First-principles data

r²SCAN predicts that Al4Np in Imma, No. 74 has a density of states at the Fermi energy of 0.28 per eV per atom.
r²SCAN predicts that hcp Ni in P63/mmc has a density of states at the Fermi energy of 1.53 per eV per atom.
r²SCAN predicts that AgPd2Sc4 in R-3m, No. 166 has a density of states at the Fermi energy of 0.74 per eV per atom.
r²SCAN gives ScHfS3 in P-6c2 a density of states at the Fermi energy of 0.21 per eV per atom.
r²SCAN gives YCuPb in P63mc a density of states at the Fermi energy of 0.12 per eV per atom.
r²SCAN predicts that Co2Ge2U in C2/m, No. 12 has a density of states at the Fermi energy of 0.71 per eV per atom.
r²SCAN predicts that BaAg3 in R-3m has a density of states at the Fermi energy of 0.35 per eV per atom.
r²SCAN predicts that Sr2MgGa3 in Fmmm has a density of states at the Fermi energy of 0.39 per eV per atom.
r²SCAN predicts that Ag12La in I4/mmm, No. 139 has a density of states at the Fermi energy of 0.31 per eV per atom.
r²SCAN gives Sc3Pd4P4 in Immm a density of states at the Fermi energy of 0.27 per eV per atom.
r²SCAN predicts that B6Co12Sm in R-3m, No. 166 has a density of states at the Fermi energy of 0.56 per eV per atom.
r²SCAN gives CrTa2Ti in P4/mmm, No. 123 a density of states at the Fermi energy of 1.28 per eV per atom.